| Compound | Symmetry | Case | Theory | Result |
|---|---|---|---|---|
| Al₅P₄Sb | #82 | -4.5% biaxial strain in the (001) plane | PET-OMAD-S (machine-learned potential) | E_strain 32.36 meV per atom; half-trace of the in-plane stress tensor (compression negative) -5.503 GPa |
| Ag₄NaCl₅ | #139 | +1.5% uniaxial strain along [001], other dimensions held | GGA-PBEsol | E_strain 0.995 meV per atom; uniaxial stress (tension positive) 1.003 GPa |